Simulation summary

We ran r2SCAN meta-GGA on hexagonal BaPdAs (space group P6̄m2, No. 187) and found that its atomic volume is 26.2 A^3/atom.